Computed values

## (101)-oriented alpha-cristobalite SiO2 with a silanol number of 4.9 OH/nm2 (all single silanols), reaction O-InMe2* + H → O-InMe* + CH4 (ligand's removal by a hydrogen atom; following O-H* + InMe3 → O-InMe2* + CH4; the grafted In is bonded to one O and one OH of the surface), 1.63 nm² cell
rev-vdW-DF2//r2SCAN+rVV10 results
remark: not checked against measurements; an electron probably moves, or a bond changes, on adsorption; the surface has already gained unpaired spins
adsorption energy before reaction (negative if bound): -0.44 eV